Calculated properties

Mn2WSi (space group Cmmm) was studied in PET-OMat-S (machine-learned potential), where its bulk modulus equals 273 GPa.
A substitutional vanadium impurity at the zirconium site (site 2 of 2) in Zr3Lu4O12 (space group P-1) (1 in 6) was studied in r2SCAN meta-GGA, where its net spin moment of the cell equals 1 μB and its largest spin moment on one atom equals 0.836 μB.
Within r²SCAN+rVV10, a (110)-oriented AlCo2W surface (space group P4/mmm) (3.8 Å film) is found to have a surface energy of 3.24 J/m².
Within vdW-DF-cx, a substitutional arsenic impurity at the sulfur site (As(S)) (next to 1 Mo and 2 W) in MoW2SnS8 (space group Pmm2) (1 in 16) is found to have a density of states within about 0.4 eV of the Fermi level of 0.334 states/eV per atom.
A neutral tellurium-on-tungsten antisite (Te(W)) in MoWSe3Te (space group P-6m2) (48-atom cell) was studied in HSE06 hybrid DFT (remark: doubtful: a hybrid seldom loses a moment, so this one has probably kept a false state from its start), where its computed gap between filled and empty levels equals 0.119 eV, its net spin moment of the cell equals 0.000 μB and its largest spin moment on one atom equals 0.005 μB.
Within DFT (PBEsol), a (11-20) thin film of Ga2Pd2LaBa (about 9 Å thick, with Sn for the outermost Ga) is found to have a computed band gap of 0.00 eV.
Au2Sb (space group P6_3/mmc) was studied in r2SCAN meta-GGA, where its density of states within about 0.2 eV of the Fermi level equals 0.320 states/eV per atom.
A neutral P vacancy (site 4 of 4) in In2GaBP4 (space group Pm) (32-atom cell, from the pure elements) was studied in r2SCAN meta-GGA, where its formation energy equals 1.68 eV.